First-principles data

[r2SCAN+rVV10 shifted to the HSE06 gap] BrF5Hg in C2/c, monoclinic: lowest photon energy with direct absorption coefficient α_dir ≥ 1 μm⁻¹ = 4.50 eV, theoretical E_onset − Eg = 0.87 eV, lowest photon energy with direct absorption coefficient α_dir ≥ 10 μm⁻¹ = 5.48 eV, 589 nm absorption coefficient due to k-conserving transitions = 0.00 per μm, ideal solar cell efficiency η (thickness L = 0.5 μm, direct absorption) = 0.0 %
[r2SCAN+U shifted to the HSE06 gap] MnSeO3 in P21/c: lowest photon energy with direct absorption coefficient α_dir ≥ 1 μm⁻¹ = 4.47 eV, theoretical E_onset − Eg = 0.15 eV, lowest photon energy with direct absorption coefficient α_dir ≥ 10 μm⁻¹ = 5.15 eV, 589 nm absorption coefficient due to k-conserving transitions = 0.00 per μm, ideal solar cell efficiency η (thickness L = 0.5 μm, direct absorption) = 0.0 %
[r2SCAN shifted to the HSE06 gap] CsCuF6Sc in Imma, orthorhombic: lowest photon energy with direct absorption coefficient α_dir ≥ 1 μm⁻¹ = 4.68 eV, theoretical E_onset − Eg = 0.09 eV, lowest photon energy with direct absorption coefficient α_dir ≥ 10 μm⁻¹ = 6.23 eV, 589 nm absorption coefficient due to k-conserving transitions = 0.00 per μm, ideal solar cell efficiency η (thickness L = 0.5 μm, direct absorption) = 0.0 %
[r2SCAN+rVV10 shifted to the HSE06 gap] Cs2H6K3Rb in C2/m, monoclinic: lowest photon energy with direct absorption coefficient α_dir ≥ 1 μm⁻¹ = 3.71 eV, theoretical E_onset − Eg = 0.06 eV, lowest photon energy with direct absorption coefficient α_dir ≥ 10 μm⁻¹ = 4.01 eV, 589 nm absorption coefficient due to k-conserving transitions = 0.00 per μm, ideal solar cell efficiency η (thickness L = 0.5 μm, direct absorption) = 0.5 %
[r2SCAN+rVV10 shifted to the HSE06 gap] BiBr6Gd in C2, monoclinic: lowest photon energy with direct absorption coefficient α_dir ≥ 1 μm⁻¹ = 4.56 eV, theoretical E_onset − Eg = 0.19 eV, lowest photon energy with direct absorption coefficient α_dir ≥ 10 μm⁻¹ = 5.23 eV, 589 nm absorption coefficient due to k-conserving transitions = 0.00 per μm, ideal solar cell efficiency η (thickness L = 0.5 μm, direct absorption) = 0.0 %
[r2SCAN+rVV10 shifted to the HSE06 gap] BiBr6Cs2Na in P21/c, monoclinic: lowest photon energy with direct absorption coefficient α_dir ≥ 1 μm⁻¹ = 4.15 eV, theoretical E_onset − Eg = 0.19 eV, lowest photon energy with direct absorption coefficient α_dir ≥ 10 μm⁻¹ = 4.26 eV, 589 nm absorption coefficient due to k-conserving transitions = 0.00 per μm, ideal solar cell efficiency η (thickness L = 0.5 μm, direct absorption) = 0.0 %
[r2SCAN shifted to the HSE06 gap] Dy2HoO6Rb3 in C2/m, monoclinic (remark: 4f levels left out): lowest photon energy with direct absorption coefficient α_dir ≥ 1 μm⁻¹ = 5.25 eV, theoretical E_onset − Eg = 0.17 eV, lowest photon energy with direct absorption coefficient α_dir ≥ 10 μm⁻¹ = 5.56 eV, 589 nm absorption coefficient due to k-conserving transitions = 0.00 per μm, ideal solar cell efficiency η (thickness L = 0.5 μm, direct absorption) = 0.0 %
[r2SCAN shifted to the HSE06 gap] K2O12PdTe3 in R-3m, rhombohedral: lowest photon energy with direct absorption coefficient α_dir ≥ 1 μm⁻¹ = 3.27 eV, theoretical E_onset − Eg = 0.23 eV, lowest photon energy with direct absorption coefficient α_dir ≥ 10 μm⁻¹ = 3.94 eV, 589 nm absorption coefficient due to k-conserving transitions = 0.00 per μm, ideal solar cell efficiency η (thickness L = 0.5 μm, direct absorption) = 2.5 %
[r2SCAN+U+rVV10 shifted to the HSE06 gap] Cl6K2TlV in P-1, triclinic: lowest photon energy with direct absorption coefficient α_dir ≥ 1 μm⁻¹ = 2.90 eV, theoretical E_onset − Eg = 0.13 eV, lowest photon energy with direct absorption coefficient α_dir ≥ 10 μm⁻¹ = 4.45 eV, 589 nm absorption coefficient due to k-conserving transitions = 0.00 per μm, ideal solar cell efficiency η (thickness L = 0.5 μm, direct absorption) = 4.3 %
[r2SCAN+rVV10 shifted to the HSE06 gap] Cl6RbTl2Tm in R-3, rhombohedral (remark: 4f levels left out): lowest photon energy with direct absorption coefficient α_dir ≥ 1 μm⁻¹ = 5.26 eV, theoretical E_onset − Eg = 0.18 eV, lowest photon energy with direct absorption coefficient α_dir ≥ 10 μm⁻¹ = 5.52 eV, 589 nm absorption coefficient due to k-conserving transitions = 0.00 per μm, ideal solar cell efficiency η (thickness L = 0.5 μm, direct absorption) = 0.0 %
[r2SCAN+rVV10 shifted to the HSE06 gap] C14H16MnN2O6 in P21/c, monoclinic: lowest photon energy with direct absorption coefficient α_dir ≥ 1 μm⁻¹ = 3.50 eV, theoretical E_onset − Eg = 0.15 eV, lowest photon energy with direct absorption coefficient α_dir ≥ 10 μm⁻¹ = 5.66 eV, 589 nm absorption coefficient due to k-conserving transitions = 0.00 per μm, ideal solar cell efficiency η (thickness L = 0.5 μm, direct absorption) = 0.8 %
[r2SCAN+U shifted to the HSE06 gap] Co2K2O6Pt in C2/m, monoclinic: lowest photon energy with direct absorption coefficient α_dir ≥ 1 μm⁻¹ = 4.07 eV, theoretical E_onset − Eg = 0.14 eV, lowest photon energy with direct absorption coefficient α_dir ≥ 10 μm⁻¹ = 4.21 eV, 589 nm absorption coefficient due to k-conserving transitions = 0.00 per μm, ideal solar cell efficiency η (thickness L = 0.5 μm, direct absorption) = 0.0 %
[r2SCAN+rVV10 shifted to the HSE06 gap] TlSmGeS4 in P21/m (remark: 4f levels left out): lowest photon energy with direct absorption coefficient α_dir ≥ 1 μm⁻¹ = 3.34 eV, theoretical E_onset − Eg = 0.48 eV, lowest photon energy with direct absorption coefficient α_dir ≥ 10 μm⁻¹ = 3.93 eV, 589 nm absorption coefficient due to k-conserving transitions = 0.00 per μm, ideal solar cell efficiency η (thickness L = 0.5 μm, direct absorption) = 2.5 %
[r2SCAN shifted to the HSE06 gap] Cr2O7Rb2 in P21/c, monoclinic: lowest photon energy with direct absorption coefficient α_dir ≥ 1 μm⁻¹ = 4.35 eV, theoretical E_onset − Eg = 0.00 eV, lowest photon energy with direct absorption coefficient α_dir ≥ 10 μm⁻¹ = 4.40 eV, 589 nm absorption coefficient due to k-conserving transitions = 0.00 per μm, ideal solar cell efficiency η (thickness L = 0.5 μm, direct absorption) = 0.0 %
[r2SCAN+rVV10 shifted to the HSE06 gap] Lu2O13Te5 in P-1, triclinic: lowest photon energy with direct absorption coefficient α_dir ≥ 1 μm⁻¹ = 4.32 eV, theoretical E_onset − Eg = 0.16 eV, lowest photon energy with direct absorption coefficient α_dir ≥ 10 μm⁻¹ = 4.50 eV, 589 nm absorption coefficient due to k-conserving transitions = 0.00 per μm, ideal solar cell efficiency η (thickness L = 0.5 μm, direct absorption) = 0.0 %
[r2SCAN+rVV10 shifted to the HSE06 gap] CeK2LaS4 in P2/m, monoclinic: lowest photon energy with direct absorption coefficient α_dir ≥ 1 μm⁻¹ = 3.09 eV, theoretical E_onset − Eg = 0.08 eV, lowest photon energy with direct absorption coefficient α_dir ≥ 10 μm⁻¹ = 5.40 eV, 589 nm absorption coefficient due to k-conserving transitions = 0.00 per μm, ideal solar cell efficiency η (thickness L = 0.5 μm, direct absorption) = 2.8 %
[r2SCAN+rVV10 shifted to the HSE06 gap] C8H8O6Zn in C2/c: lowest photon energy with direct absorption coefficient α_dir ≥ 1 μm⁻¹ = 4.50 eV, theoretical E_onset − Eg = 0.00 eV, lowest photon energy with direct absorption coefficient α_dir ≥ 10 μm⁻¹ = 4.53 eV, 589 nm absorption coefficient due to k-conserving transitions = 0.00 per μm, ideal solar cell efficiency η (thickness L = 0.5 μm, direct absorption) = 0.0 %
[r2SCAN shifted to the HSE06 gap] GaO8RbSe2 in P-3, trigonal: lowest photon energy with direct absorption coefficient α_dir ≥ 1 μm⁻¹ = 5.93 eV, theoretical E_onset − Eg = 0.63 eV, lowest photon energy with direct absorption coefficient α_dir ≥ 10 μm⁻¹ = 6.43 eV, 589 nm absorption coefficient due to k-conserving transitions = 0.00 per μm, ideal solar cell efficiency η (thickness L = 0.5 μm, direct absorption) = 0.0 %
[r2SCAN+U+rVV10 shifted to the HSE06 gap] MnGa2I6Cl2 in C2/m: lowest photon energy with direct absorption coefficient α_dir ≥ 1 μm⁻¹ = 3.36 eV, theoretical E_onset − Eg = 0.18 eV, lowest photon energy with direct absorption coefficient α_dir ≥ 10 μm⁻¹ = 3.78 eV, 589 nm absorption coefficient due to k-conserving transitions = 0.00 per μm, ideal solar cell efficiency η (thickness L = 0.5 μm, direct absorption) = 1.9 %
[r2SCAN+rVV10 shifted to the HSE06 gap] C6H8CdI2N4 in C2/c, monoclinic: lowest photon energy with direct absorption coefficient α_dir ≥ 1 μm⁻¹ = 5.07 eV, theoretical E_onset − Eg = 0.64 eV, lowest photon energy with direct absorption coefficient α_dir ≥ 10 μm⁻¹ = 5.23 eV, 589 nm absorption coefficient due to k-conserving transitions = 0.00 per μm, ideal solar cell efficiency η (thickness L = 0.5 μm, direct absorption) = 0.0 %
[r2SCAN shifted to the HSE06 gap] ordered Cs0.5K0.5BiO2 in C2, monoclinic: lowest photon energy with direct absorption coefficient α_dir ≥ 1 μm⁻¹ = 3.66 eV, theoretical E_onset − Eg = 0.47 eV, lowest photon energy with direct absorption coefficient α_dir ≥ 10 μm⁻¹ = 4.21 eV, 589 nm absorption coefficient due to k-conserving transitions = 0.00 per μm, ideal solar cell efficiency η (thickness L = 0.5 μm, direct absorption) = 1.3 %
[r2SCAN+U shifted to the HSE06 gap] columbite-type Nb2NiO6: lowest photon energy with direct absorption coefficient α_dir ≥ 1 μm⁻¹ = 4.54 eV, theoretical E_onset − Eg = 0.39 eV, lowest photon energy with direct absorption coefficient α_dir ≥ 10 μm⁻¹ = 4.67 eV, 589 nm absorption coefficient due to k-conserving transitions = 0.00 per μm, ideal solar cell efficiency η (thickness L = 0.5 μm, direct absorption) = 0.0 %
[r2SCAN+rVV10 shifted to the HSE06 gap] C3H7CdNO6 in Pna21: lowest photon energy with direct absorption coefficient α_dir ≥ 1 μm⁻¹ = 6.67 eV, theoretical E_onset − Eg = 0.03 eV, lowest photon energy with direct absorption coefficient α_dir ≥ 10 μm⁻¹ = 7.33 eV, 589 nm absorption coefficient due to k-conserving transitions = 0.00 per μm, ideal solar cell efficiency η (thickness L = 0.5 μm, direct absorption) = 0.0 %
[r2SCAN+rVV10 shifted to the HSE06 gap] BaBr8Cs6 in R-3, rhombohedral: lowest photon energy with direct absorption coefficient α_dir ≥ 1 μm⁻¹ = 5.44 eV, theoretical E_onset − Eg = 0.07 eV, lowest photon energy with direct absorption coefficient α_dir ≥ 10 μm⁻¹ = 6.09 eV, 589 nm absorption coefficient due to k-conserving transitions = 0.00 per μm, ideal solar cell efficiency η (thickness L = 0.5 μm, direct absorption) = 0.0 %
[r2SCAN shifted to the HSE06 gap] BaO4SiSr in P212121, orthorhombic: lowest photon energy with direct absorption coefficient α_dir ≥ 1 μm⁻¹ = 6.89 eV, theoretical E_onset − Eg = 0.26 eV, lowest photon energy with direct absorption coefficient α_dir ≥ 10 μm⁻¹ = 7.28 eV, 589 nm absorption coefficient due to k-conserving transitions = 0.00 per μm, ideal solar cell efficiency η (thickness L = 0.5 μm, direct absorption) = 0.0 %
[r2SCAN shifted to the HSE06 gap] ScPuO3 in Pnma: lowest photon energy with direct absorption coefficient α_dir ≥ 1 μm⁻¹ = 3.13 eV, theoretical E_onset − Eg = 0.16 eV, lowest photon energy with direct absorption coefficient α_dir ≥ 10 μm⁻¹ = 3.45 eV, 589 nm absorption coefficient due to k-conserving transitions = 0.00 per μm, ideal solar cell efficiency η (thickness L = 0.5 μm, direct absorption) = 3.3 %
[r2SCAN+U shifted to the HSE06 gap] K3O9U2Zr in P3m1, trigonal: lowest photon energy with direct absorption coefficient α_dir ≥ 1 μm⁻¹ = 4.42 eV, theoretical E_onset − Eg = 1.58 eV, lowest photon energy with direct absorption coefficient α_dir ≥ 10 μm⁻¹ = 4.48 eV, 589 nm absorption coefficient due to k-conserving transitions = 0.00 per μm, ideal solar cell efficiency η (thickness L = 0.5 μm, direct absorption) = 0.2 %
[r2SCAN+rVV10 shifted to the HSE06 gap] C16H16ClNO2S in P-1, triclinic: lowest photon energy with direct absorption coefficient α_dir ≥ 1 μm⁻¹ = 3.89 eV, theoretical E_onset − Eg = 0.03 eV, lowest photon energy with direct absorption coefficient α_dir ≥ 10 μm⁻¹ = 3.93 eV, 589 nm absorption coefficient due to k-conserving transitions = 0.00 per μm, ideal solar cell efficiency η (thickness L = 0.5 μm, direct absorption) = 0.1 %
[r2SCAN+U+rVV10 shifted to the HSE06 gap] Na2Ag2MnCl6 in C2/m: lowest photon energy with direct absorption coefficient α_dir ≥ 1 μm⁻¹ = 4.89 eV, theoretical E_onset − Eg = 0.85 eV, lowest photon energy with direct absorption coefficient α_dir ≥ 10 μm⁻¹ = 5.51 eV, 589 nm absorption coefficient due to k-conserving transitions = 0.00 per μm, ideal solar cell efficiency η (thickness L = 0.5 μm, direct absorption) = 0.0 %
[r2SCAN+U+rVV10 shifted to the HSE06 gap] AgBr4FeTl in I-4, tetragonal: lowest photon energy with direct absorption coefficient α_dir ≥ 1 μm⁻¹ = 3.58 eV, theoretical E_onset − Eg = 0.15 eV, lowest photon energy with direct absorption coefficient α_dir ≥ 10 μm⁻¹ = 4.91 eV, 589 nm absorption coefficient due to k-conserving transitions = 0.00 per μm, ideal solar cell efficiency η (thickness L = 0.5 μm, direct absorption) = 0.8 %
[r2SCAN shifted to the HSE06 gap] layered LiO2Rh: lowest photon energy with direct absorption coefficient α_dir ≥ 1 μm⁻¹ = 3.39 eV, theoretical E_onset − Eg = 0.03 eV, lowest photon energy with direct absorption coefficient α_dir ≥ 10 μm⁻¹ = 3.57 eV, 589 nm absorption coefficient due to k-conserving transitions = 0.00 per μm, ideal solar cell efficiency η (thickness L = 0.5 μm, direct absorption) = 1.7 %
[r2SCAN+rVV10 shifted to the HSE06 gap] SrIn2I4 in C2/m: lowest photon energy with direct absorption coefficient α_dir ≥ 1 μm⁻¹ = 2.99 eV, theoretical E_onset − Eg = 0.20 eV, lowest photon energy with direct absorption coefficient α_dir ≥ 10 μm⁻¹ = 3.20 eV, 589 nm absorption coefficient due to k-conserving transitions = 0.00 per μm, ideal solar cell efficiency η (thickness L = 0.5 μm, direct absorption) = 4.3 %